DFT results

Crystal; Symmetry; Case; expt.; Functional; Result
rhombohedral GaAlNP; R3m, rhombohedral; (11-20) facet, slab thickness = 3.5 Å; -; PBE; ionization energy 4.81 eV
WC-type NbN; P-6m2, hexagonal; (11-20) facet, slab thickness = 4.4 Å; NbN (phase not stated): work function = 3.92 eV; PBE; work function 3.76 eV